- (001)-oriented anatase TiO₂/ZrO₂ superlattice, 2/2 periodicity in cation planes, stress-free P21/m structure, ideal anatase frame with a ≤ b: GGA-PBEsol (remark: not checked against measurements) lattice constant a 3.845 Å, lattice constant b 3.917 Å, lattice constant c 10.114 Å, volume per formula unit 38.03 Å³, largest deviation of a cell angle from 90° 2.9 degrees
- amorphous SiO₂ with a surface OH concentration of 4.1 × 10¹⁴ cm⁻², etch step (*O)Si(OH)3 + H2O(g) + H2O(g) → *OH + H2O(g) + Si(OH)4(g) (H2O breaking the last Si-O back bond, with a second H2O as the proton's relay; once the site has reacted with 2 H2O), scission of the 1.63 Å bond at the Si with starting Si-O bonds of 1.61, 1.61, 1.63 and 1.65 Å, in-plane cell area 1.45 nm²: HSE06-D3(BJ)//r²SCAN+rVV10 (remark: one patch of a glass that a learned potential made; one site of one small amorphous model; the surface is metastable, as it has a lower form) theoretical gap of the thin slab with its surface states (before the step) 7.34 eV, highest occupied level of the slab (before the step, relative to vacuum) -8.99 eV, lowest unoccupied level of the slab (before the step, relative to vacuum) -1.65 eV, theoretical gap of the thin slab with its surface states (at the transition state) 6.29 eV, theoretical gap of the thin slab with its surface states (after the step, with any gaseous product gone) 7.51 eV, highest occupied level of the slab (after the step, with any gaseous product gone, relative to vacuum) -8.92 eV
- wurtzite-structure Al₀.₇₅Sc₀.₂₅N with 12.5% of its cation sites occupied by Lu, zero stress, single Al₃₀Sc₁₂Lu₆N₄₈ SQS, monodomain state: r²SCAN+rVV10 (remark: not checked against measurements) piezoelectric constant e33 2.64 C/m², piezoelectric constant e31 -0.78 C/m², piezoelectric constant e15 -0.24 C/m², piezoelectric constant e31,f of a clamped film -2.54 C/m²
- monoclinic HfO2 (P21/c), Mn on Hf's site, net spin 3 μB at charge 0 and 4 μB at charge -1: HSE06 (remark: such energies were too low in their lab check) vertical emission energy if radiative (electron capture at charge 0) 2.42 eV, vertical photoionization energy (electron release from charge -1) 5.00 eV
- SiMe3(OH) adsorbed on Si0.5Ge0.5(100)-(2×1), with one H on each dimer atom, undissociated, 0.82 molecules/nm²: HSE06-D3//r²SCAN+rVV10 (remark: not checked against measurements; one random arrangement of the alloy) adsorption energy (negative if bound) -0.50 eV
- a Si dangling bond (backed by two Si and one O) near the interface of HfO2 on Si(001), 0.4 Å into the Si from interface 1, the upper (001) face of Si against HfO2, total charge +1, reaction: Si-H + H on an anion → bare Si + H2: HISS (remark: one path at one site in one model; a doubtful saddle; no saddle lies above both ends; more than one step, with one saddle converged; the same calculation in HSE06 missed its lab check) forward barrier 2.53 eV
- amorphous In-Ga oxide (In:Ga = 2:1), O atom (bonded to 2 In and 1 Ga; to 3 In and 1 Ga without the defect; 3.94 Å from the defect) at interstitial H (charge +1; as a hydroxyl; nearest metals In at 2.6 Å, In at 2.6 Å, In at 2.9 Å, In at 3.2 Å and Ga at 3.4 Å): LAK on r²SCAN geometries (remark: such values missed their lab check; a learned potential made the glass) quadrupole coupling C_Q of ¹⁷O 4.20 MHz
- hydrogen-terminated silicon (100)-(2×1) with one hydrogen atom at each end of every dimer, band of the Si-H stretch of SiH bonded to three Si (2 modes per cell) at the reacting site after the step Si-H* + Si(nPr)Cl3 → Si-Si(nPr)Cl2* + HCl, slab model with a cell area of 1.2 nm²: rev-vdW-DF2 (remark: not checked against measurements; the product may have lower forms) infrared intensity (per cell, field normal to the surface) 19 km/mol
- SiO₂ on (001) germanium, mean line of the regular Si atoms inside the amorphous SiO2 in a stack: r²SCAN ΔSCF on HSE06 geometries (remark: one small model of the interface) core-level Si 2p binding energy (from the valence band maximum of Ge, calibrated to one measured line) 103.20 eV
- Ru_W in a-WN, site-averaged: PBEsol on r²SCAN geometries (remark: not checked against measurements; a learned potential made the glass; sites were chosen for an easy hop of the host's atom) barrier to hop into a neighbouring W vacancy 0.77 eV
- hexagonal MoC (P6̄m2, No. 187), Cu diffusion by exchange with a vacancy, substituting for C, as a complex with a vacant C site: r²SCAN Bader charge of Cu (at the transition state) -0.50 e, magnetic moment of Cu (at the transition state) 0.0 μB, relaxation volume (at the transition state) 10.6 Å³, shortest Cu-Mo distance (at the transition state) 2.30 Å, shortest Cu-C distance (at the transition state) 2.83 Å
- monoclinic ordered Sc₀.₁₂₅Al₀.₈₇₅N (Cm, No. 8), substitutional As on the N site, alloy with ordered site occupancy, 2a crystallographic site with 4 adjacent aluminum atoms, 1.94 Å away on average: DD-RSH-CAM emission width at 300 K (electron capture at charge +1) 0.59 eV